tetragonal AgCl4Cu3 in I-42m, no. 121, +1.6% biaxial strain in the (001) plane by LDA => strain energy per atom 0.742 meV atom⁻¹, mean in-plane normal stress in the tension-positive convention 0.387 GPa
tetragonal Al5N6Sc in P-4m2, no. 115, +0.8% biaxial strain in the (110) plane by PET-MAD-S 1.6 (machine-learned potential) => strain energy per atom 1.217 meV atom⁻¹, mean in-plane normal stress in the tension-positive convention 2.100 GPa
hexagonal ordered W0.25Mo0.75Se2 in P-6m2, no. 187, +0.75% uniaxial strain along [11-20] by rVV10 => strain energy per atom 0.559 meV atom⁻¹, stress along the uniaxial loading direction (positive for tension) 1.108 GPa
M-type yttrium tantalate, +1% uniaxial strain along [100] by r2SCAN+SOC => strain energy per atom 0.712 meV atom⁻¹, stress along the uniaxial loading direction (positive for tension) 1.835 GPa
tetragonal ordered Si0.5Ge0.5 in P-4m2, no. 115, +1% uniaxial strain along [100] by GFN1-xTB (tight binding) => strain energy per atom 0.733 meV atom⁻¹, stress along the uniaxial loading direction (positive for tension) 1.010 GPa
rhombohedral MoTa4 in R-3m, no. 166, +2.25% uniaxial strain along [11-20], other dimensions held by EAM (force field) => strain energy per atom 8.386 meV atom⁻¹, stress along the uniaxial loading direction (positive for tension) 6.720 GPa
orthorhombic Mg4S2Se3Zn in Imm2, no. 44, +1.5% biaxial strain in the (001) plane by r2SCAN+D4 => strain energy per atom 1.752 meV atom⁻¹, mean in-plane normal stress in the tension-positive convention 0.769 GPa
orthorhombic Pb2S3Sn in Immm, no. 71, +1.5% biaxial strain in the (010) plane, other dimensions held by r2SCAN => strain energy per atom 5.414 meV atom⁻¹, mean in-plane normal stress in the tension-positive convention 2.131 GPa
orthorhombic CsFr3H4Pt2 in Amm2, no. 38, -1.5% biaxial strain in the (100) plane by r2SCAN+SOC => strain energy per atom 1.485 meV atom⁻¹, mean in-plane normal stress in the tension-positive convention -0.609 GPa
rhombohedral ordered Rb2Se0.5Te0.5 in R-3m, no. 166, -2.4% biaxial strain in the (11-20) plane by PET-OMat-S+D3(BJ) (machine-learned potential) => strain energy per atom 3.587 meV atom⁻¹, mean in-plane normal stress in the tension-positive convention -0.540 GPa
monoclinic Ga2Na2O2SSe in Pm, no. 6, +2% biaxial strain in the (001) plane, other dimensions held by MACE-MPA-0 (machine-learned potential) => strain energy per atom 4.969 meV atom⁻¹, mean in-plane normal stress in the tension-positive convention 1.937 GPa
Al2BP3 in I-4m2, +2.25% shear strain between [001] and [110] by LDA => strain energy per atom 1.897 meV atom⁻¹, shearing stress (τ) 1.586 GPa
tetragonal Br4InK3 in I4/mmm, no. 139, +1.2% biaxial strain in the (001) plane by PET-OMat-S (machine-learned potential) => strain energy per atom 1.114 meV atom⁻¹, mean in-plane normal stress in the tension-positive convention 0.377 GPa
orthorhombic Cu2S3Si in Cmc2_1, no. 36, +2% uniaxial strain along [100] by SevenNet-l3i5 (machine-learned potential) => strain energy per atom 1.775 meV atom⁻¹, stress along the uniaxial loading direction (positive for tension) 1.612 GPa
trigonal Ga2InN3 in P3m1, no. 156, +1.2% biaxial strain in the (0001) plane by PBEsol+D3(BJ) => strain energy per atom 3.651 meV atom⁻¹, mean in-plane normal stress in the tension-positive convention 3.773 GPa
rhombohedral In2MgO6Zn2 in R3m, no. 160, -1% biaxial strain in the (11-20) plane by PBEsol => strain energy per atom 1.355 meV atom⁻¹, mean in-plane normal stress in the tension-positive convention -1.692 GPa
tetragonal Cs2I4Se in I4/mmm, no. 139, -3% biaxial strain in the (001) plane by TM => strain energy per atom 4.893 meV atom⁻¹, mean in-plane normal stress in the tension-positive convention -0.560 GPa
antifluorite lithium oxide, -1.5% biaxial strain in the (110) plane by WC => strain energy per atom 2.211 meV atom⁻¹, mean in-plane normal stress in the tension-positive convention -2.989 GPa
rhombohedral ordered InP0.5As0.5 in R3m, no. 160, +1% biaxial strain in the (0001) plane by r2SCAN => strain energy per atom 2.205 meV atom⁻¹, mean in-plane normal stress in the tension-positive convention 1.284 GPa
hexagonal cadmium selenide, +1.5% uniaxial strain along [11-20], other dimensions held by PBEsol => strain energy per atom 1.422 meV atom⁻¹, stress along the uniaxial loading direction (positive for tension) 1.071 GPa
hexagonal calcium oxide in P6_3/mmc, no. 194, +0.75% biaxial strain in the (0001) plane by PET-MAD-S 1.6 (machine-learned potential) => strain energy per atom 1.269 meV atom⁻¹, mean in-plane normal stress in the tension-positive convention 1.948 GPa
hexagonal GaHf2N in P6_3/mmc, no. 194, +1.5% uniaxial strain along [1-100], other dimensions held by HISS => strain energy per atom 3.528 meV atom⁻¹, stress along the uniaxial loading direction (positive for tension) 4.813 GPa
alpha-cristobalite silica, +1% biaxial strain in the (100) plane by non-SCC DFTB (tight binding) => strain energy per atom 0.401 meV atom⁻¹, mean in-plane normal stress in the tension-positive convention 0.473 GPa
tetragonal barium titanate, -2.4% biaxial strain in the (110) plane, other dimensions held by rigid-ion Morse (force field) (remark: doubtful) => strain energy per atom 19.73 meV atom⁻¹, mean in-plane normal stress in the tension-positive convention -10.89 GPa
trigonal Al2GaN3 in P-3m1, no. 164, +1% uniaxial strain along [11-20] by r2SCAN => strain energy per atom 1.316 meV atom⁻¹, stress along the uniaxial loading direction (positive for tension) 4.982 GPa
MoSi2-type AlAu2, +3% biaxial strain in the (110) plane by HSE06 (remark: doubtful) => strain energy per atom 10.03 meV atom⁻¹
cubic aluminum nitride in F-43m, no. 216, -1% biaxial strain in the (001) plane by SevenNet-l3i5 (machine-learned potential) => strain energy per atom 1.787 meV atom⁻¹, mean in-plane normal stress in the tension-positive convention -2.730 GPa
rock-salt tin telluride, +3% uniaxial strain along [110] by HISS+SOC => strain energy per atom 1.133 meV atom⁻¹, stress along the uniaxial loading direction (positive for tension) 1.307 GPa
tetragonal ordered AuBr0.5I0.5 in P-42_1m, no. 113, +1% uniaxial strain along [110] by rVV10 => strain energy per atom 0.166 meV atom⁻¹, stress along the uniaxial loading direction (positive for tension) 0.171 GPa
triclinic As2BeMgP2Sn2 in P1, no. 1, +1% biaxial strain in the (001) plane by PET-OMat-S (machine-learned potential) => strain energy per atom 1.346 meV atom⁻¹, mean in-plane normal stress in the tension-positive convention 0.863 GPa
orthorhombic boron sulfide in Cmc2_1, no. 36, +1% uniaxial strain along [100] by r2SCAN+D3(BJ) => strain energy per atom 0.778 meV atom⁻¹, stress along the uniaxial loading direction (positive for tension) 1.744 GPa
orthorhombic ordered In0.2Al0.8Sb in Imm2, no. 44, +1.5% biaxial strain in the (001) plane by PBEsol => strain energy per atom 3.108 meV atom⁻¹, mean in-plane normal stress in the tension-positive convention 1.083 GPa